| Crystal | Space group | Functional | Result |
|---|---|---|---|
| Ca$_4$Al$_6$O$_{13}$ | I$\bar{4}$3m, cubic | r²SCAN | rigidity modulus 35 GPa; Young's modulus (Y) 95 GPa |
| Ti$_8$O$_{13}$ | C2/m, monoclinic | HSE | calculated band gap E$_g$ 0.00 eV |